Calculated properties

At the r2SCAN+rVV10 level, the reaction O-Fe(iPr-amd)* + H2O + H2O → O-Fe(OH)* + HiPr-amd + H2O (co-reactant's ligand exchange; following O-H* + Fe(iPr-amd)2 → O-Fe(iPr-amd)* + HiPr-amd; the grafted Fe is bonded to one O and one OH of the surface; iPr-amd = N,N'-diisopropylacetamidinato) on hydroxylated α-cristobalite SiO₂(101) with 4.9 single silanols per nm² (1.63 nm² cell) shows a Bader charge of the reacting Fe atom at the transition state of 1.40 e.